Calculated properties

When an O atom (bonded to 1 In and 2 Ga; 2.73 Å from the defect) at an O vacancy holding one H (charge +1; as H on metal; the missing O was bonded to 3 Ga; nearest metals Ga at 1.8 Å, Ga at 2.0 Å, Ga at 2.5 Å, Ga at 3.4 Å and In at 3.6 Å) in amorphous In-Ga-Zn-O (In:Ga:Zn = 1:4:1) is calculated with r2SCAN meta-GGA (remark: not checked against measurements; a learned potential made the glass; without the cell's charged background, about 0.2 eV higher per unit of positive charge; with the core hole its sign may differ), the O 1s binding energy shift in the initial-state approximation, relative to the O mean in the pristine film is 0.48 eV and the initial-state O 1s core-level binding energy shift relative to the same atom in the defect-free structure is 0.24 eV.

We ran r2SCAN meta-GGA on an O atom (neighbours Zn at 1.87 Å (which has 5 O), Zn at 1.94 Å (4 O), In at 2.19 Å (5 O), In at 2.32 Å (4 O); 4.29 Å from the defect) at an O vacancy holding one H (charge 0; as H on metal; the missing O was bonded to 2 In and 1 Zn; nearest metals Zn at 2.0 Å, In at 2.1 Å, In at 2.6 Å, Zn at 2.8 Å and Zn at 3.0 Å) in amorphous indium zinc oxide with an atomic In:Zn ratio of 1:5 (remark: a learned potential made the glass; it may ionize in a larger cell; this form is never the stable one in HSE06) and found that its s-projected atomic spin population (PAW sphere) is 0.005 electrons and its p-projected spin density integrated over the atomic PAW sphere is 0.045 electrons.

When the etch step *GaCl2 + *N + HF(g) + HF(g) → *GaCl2-F + *N-H + HF(g), where F is shared with Ga and Ga (HF splitting its H-F bond over GaCl2 and N, with a second HF as the proton's relay) on GaN(0001) with 3 Cl per 4 outermost Ga atoms (lateral cell area of 1.05 nm²) is calculated with r²SCAN+rVV10 (remark: not checked against measurements; a higher saddle may lie on the way; other bonds change too; the polar slab has an unscreened field; the saddle covers only a later part of the step), the Ea from the adsorbed state is 1.86 eV, the apparent activation barrier relative to the separated reactants is 0.66 eV and the Ea,overall (largest rise from any state to a later one, incl. desorption) is 1.86 eV.

When an In atom (with a share of the trapped electrons; neighbours O at 2.05, 2.08 and 2.14 Å; nearest metal In at 2.78 Å; 5.04 Å from the defect) at interstitial H (charge -1; as a hydroxyl; nearest metals Zn at 2.4 Å, In at 2.5 Å, Zn at 2.8 Å, Zn at 2.8 Å and Zn at 2.9 Å) in amorphous In-Zn oxide (In:Zn = 2:1) is calculated with LAK ΔSCF on r²SCAN geometries (remark: not checked against measurements; a learned potential made the glass; it may ionize in a larger cell; metals trap two of the electrons, and in HSE06 such forms are almost never as stable as charge +1; includes a lasting rearrangement of the glass; without the cell's charged background, about 0.2 eV higher per unit of positive charge), the In 3d BE shift vs. mean In BE of the defect-free film is -0.11 eV.

When Fe in an interstitial position (Fe_{i}) in ordered Ga0.75Al0.25P (space group P-43m) (chemically ordered alloy) is calculated with r2SCAN meta-GGA, the nearest-neighbour Fe–P distance, charge state +2 is 2.37 Å, the nearest-neighbour Fe–P distance, charge state +1 is 2.37 Å and the nearest-neighbour Fe–Ga distance, charge state 0 is 2.43 Å.

We ran HSE06 at r²SCAN's lattice on Al substituting for Mg paired with B substituting for Mg (AlMg–BMg) in MgO (charge +2, Cs symmetry, local vibrational mode: the 3rd highest of 4, mostly of atoms other than the defect's B and Al) (remark: its lab check passed, but had no case like this) and found that its harmonic vibrational frequency (78-site supercell, single k-point) is 879 1/cm.

We ran ωB97M-V/C-PCM//B3LYP-D4 on hydrolysis of the Si–O bond in the SiO2 cluster model Si(OH)F2-OSiH3 by H2O in aqueous solution (6 additional explicit water molecules, pure water, associative mechanism) (remark: this method missed its lab check; the change with temperature is unreliable) and found that its log10(k_Eyring/s⁻¹) per bond at 80 °C in pure water is 6.0 and its log10(k_Eyring/s⁻¹) per bond at 160 °C in pure water is 5.6.

When an O vacancy with added 2 H near the interface of HfO2/SiO2 on Si(001) (model 2) (0.0 Å below the upper SiO2/Si(001) interface (interface 1), in the Si) is calculated with r2SCAN meta-GGA (remark: one site in one model; not checked against measurements), the E_bind(2 H) referenced to free atoms, positive for binding, q = 0 for both initial and final states is 4.93 eV, the binding energy of 2 H atoms with respect to free atoms, positive for bound, Fermi level at the Si valence-band edge is 4.93 eV, the binding energy of 2 H atoms with respect to free atoms, positive for bound, Fermi level at the middle of the Si band gap is 4.93 eV and the binding energy of 2 H atoms with respect to free atoms, positive for bound, Fermi level at the Si conduction-band edge is 4.93 eV.

We ran r2SCAN meta-GGA on Ru on Si's site at the 90° Shockley partial in Si (space group Fd-3m) (Burgers vector 1/6⟨112⟩, line along ⟨110⟩, glide plane (111), core structure: glide set, with the single-period reconstruction, one defect per 15.4 Å of line) (remark: this method missed its lab check) and found that its defect–dislocation binding energy for q = 0, positive for attraction is 0.61 eV.

When an N atom (bonded to 2 C and Zr, and to Hf of the surface) of intact adsorbed ZrCp(NMe2)3 on amorphous HfO2 with 6.7 OH per nm² (coverage 0.84 per nm²) is calculated with HSE06 ΔSCF on r²SCAN+rVV10 geometries (remark: not checked against measurements; one small patch, and a learned potential made the glass; a bond of the surface opens), the ΔEB(N 1s) referenced to the mean of 3 N atoms bonded to 2 C and Zr in gas-phase CpZr(NMe2)3 is -0.14 eV.

We ran r²SCAN+rVV10 on an N atom (bonded to 2 C and Hf) of intact adsorbed HfCp(NMe2)3 on bare (0001)-oriented β-Si3N4 surface (0.67 nm⁻² coverage) (remark: the surface is metastable, as it has a lower form; partly dissociated, with a bond stretched by over 18%; at best metastable, as a reacted form is lower) and found that its smallest bond length d(N–C) is 1.45 Å, its longest N–C bond is 1.46 Å, its interatomic distance between bonded N and Hf atoms is 2.15 Å and its z − z(top heavy atom of the adsorbate-free surface) is 3.3 Å.

We ran LAK on r²SCAN geometries on an In atom (bonded to 6 O at 2.10 to 2.43 Å) in amorphous In-Ga-Zn oxide (In:Ga:Zn = 3:2:1) (defect-free, quenched sample 6) (remark: such values missed their lab check, which had only other elements; a learned potential made the glass; the sign means little, as η is near 1) and found that its ¹¹⁵In nuclear quadrupole coupling constant (C_Q) is 222 MHz.

When Si substituting for In paired with Zn substituting for In (SiIn–ZnIn) in bixbyite In2O3 (charge +1, spin 1/2, on the In site with 6 O at a mean 2.19 Å and the In site with 6 O at a mean 2.19 Å, about C1 symmetry, nucleus: O with 1 Si at 1.65 Å and 1 In at 2.33 Å, 2.23 Å from the atom with the most spin) is calculated with HSE06 hybrid DFT (remark: a lower, rearranged state exists), the Fermi contact hyperfine coupling a_iso of ¹⁷O is -48.4 MHz, the axial component of the ¹⁷O hyperfine tensor, (A∥ − A_iso)/2 is -68.6 MHz, the ¹⁷O quadrupole coupling constant is 6.98 MHz, the asymmetry parameter of the electric-field-gradient (EFG) tensor is 0.60, the atomic spin population (Voronoi partitioning) is 0.415 electrons and the s-projected spin magnetization within the atom's PAW sphere is 0.009 electrons.

When CH2CHCH2* → CH2CCH2* + H* on NiSi2(111), Si-terminated, 5.2 CH3 nm⁻² precoverage (simulation cell of 1.15 nm² in the surface plane) is calculated with optB88-vdW//rev-vdW-DF2 (remark: not checked against measurements), the ΔE of reaction with adsorbates at infinite separation is 0.41 eV.

We ran ωB97M-V//r²SCAN+rVV10 on a neutral In atom on Ga's site in clean GaAs(110) (ε∥ = −3.0%) (1.27 nm² slab cell) (remark: r2SCAN+rVV10 missed its lab check) and found that its E_seg (layer 6 → top layer), negative if favorable is -0.23 eV, its total-energy difference E_2nd layer − E_6th layer is -0.16 eV, its segregation energy from the sixth atomic layer to the third atomic layer, negative if favourable is -0.01 eV and its ΔE(6→4), negative when favorable is -0.01 eV.

When S substituting for As paired with a Ga-site vacancy (SAs–VGa) in GaAs (charge 0, spin 1, about Cs symmetry, nucleus: As with 4 Ga at 2.45 to 2.47 Å, 4.07 Å from the atom with the most spin, mean of 2 alike) is calculated with HSE06 hybrid DFT (remark: the ground state is unsure; the isotropic part lacks core polarization; in a test radical the isotropic part was over 25% off the all-electron value), the ⁷⁵As isotropic hfcc is 7.49 MHz and the axial hyperfine interaction parameter b for ⁷⁵As (where A∥ = a + 2b) is 7.81 MHz.

When one N2 molecule in Y2O3 (amorphous) (lowest-energy interstitial site of one cell, centre 1.73 Å from the nearest pristine host atom, shortest contact with the host N···O 2.33 Å) is calculated with r²SCAN on r²SCAN+rVV10 geometries (remark: not checked against measurements; a learned potential made the glass; bonds of the glass change), the solution energy E_sol (gas-phase reference, negative = bound) is 1.08 eV.

When an In atom (bonded to 5 O at 2.02 to 2.15 Å; 4.2 Å from the defect's centre; 4.7 Å into the amorphous InGaZnO4 from the interface) at interstitial O (charge +1; spin moment 1 μB; 2.7 Å into the amorphous InGaZnO4 from the interface) in a stack of amorphous SiO2/amorphous InGaZnO4 heterostructure is calculated with r²SCAN ΔSCF on HSE06 geometries (remark: atoms' shifts narrowly missed their lab check; one small model of the interface; the mean of any spin-split line; includes a wider rearrangement of the stack), the core-level shift (CLS) of In 3d from its mean binding energy inside the pristine (defect-free) amorphous InGaZnO4 is 0.02 eV.

We ran RPBE on rescaled r²SCAN geometries on the Ru-O pair (Ru on Ni's site and O off-centre on a vacant Ni site) in NiAl (space group Pm-3m) (CsCl type structure, 108-site supercell, 4.04 Å apart, on lattice sites 2.86 Å apart, sharing no host neighbours, O beside 4 Al and 1 Ni) (remark: not checked against measurements; may include binding to the vacancy beside O) and found that its E_bind (> 0 attractive, < 0 repulsive) is -0.001 eV.

When the reaction SiHCl3* → SiHCl2* + Cl* on Ru/Si-terminated CsCl-type RuSi(110) precovered with 6.2 CO per nm² (0.97 nm² cell) is calculated with harmonic transition-state theory on r²SCAN+rVV10//rev-vdW-DF2 (remark: the same calculation in rev-vdW-DF2 missed its lab check on clean surfaces' barriers; the surface itself rearranges; DFT didn't follow the whole path), the log10 kb (s⁻¹ per site, unit coverages) at 300 °C is -5.1.

We ran rev-vdW-DF2 on Al(hfac) adsorbed on Rh(100) (hfac: hexafluoroacetylacetonate) and found that its d(Al_ads–Rh_surf), shortest is 2.45 Å, its d(O_ads–Rh_surf), shortest is 2.10 Å, its d(C_ads–Rh_surf), shortest is 2.15 Å, its maximum O-C bond length within the adsorbate is 1.40 Å, its d_max(C-C) within the adsorbate is 1.54 Å and its Al–C bond length in the adsorbate is 2.46 Å.

When an In atom (bonded to 6 O; 3.75 Å from the defect) at interstitial H (charge +1; as a hydroxyl; nearest metals Ga at 2.5 Å, Ga at 2.7 Å, Ga at 2.7 Å, In at 2.7 Å and Ga at 3.3 Å) in amorphous indium gallium oxide with an atomic In:Ga ratio of 1:2 is calculated with r2SCAN meta-GGA (remark: not checked against measurements; a learned potential made the glass; without the cell's charged background, about 0.2 eV higher per unit of positive charge; with the core hole its sign may differ), the In 1s binding energy shift in the initial-state approximation, relative to the In mean in the pristine film is -0.01 eV and the initial-state In 1s core-level binding energy shift relative to the same atom in the defect-free structure is 0.08 eV.

When a single Ag atom adsorbed on Cu(110) at a biaxial strain of −3% is calculated with transition-state theory on r²SCAN+rVV10 (remark: not checked against measurements; the prefactor is assumed, and may be tenfold off), the single-path rate of place exchange between adatom and surface atom at 25 °C is 7.6e+06 s⁻¹, the single-path rate of place exchange between adatom and surface atom at 100 °C is 9.1e+07 s⁻¹, the single-path rate of place exchange between adatom and surface atom at 250 °C is 1.5e+09 s⁻¹ and the single-path rate of place exchange between adatom and surface atom at 400 °C is 7.3e+09 s⁻¹.

When a Cl atom (in Cl5Si2; bonded to Si; Cl-Si 2.07 Å; one of 4 alike) of reacted Si2Cl6 (split into Cl5Si2 (on Ge) and Cl (on Si)) on Si0.5Ge0.5(100)-p(2×2) (clean, asymmetric-dimer model) (0.82 nm⁻² coverage) is calculated with HSE06 ΔSCF on r²SCAN+rVV10 geometries (remark: not checked against measurements; one random arrangement of the alloy; other products may be lower), the Cl 2p3/2 XPS chemical shift referenced to the Cl atom bonded to Si in the free Si2Cl6 molecule is -1.76 eV.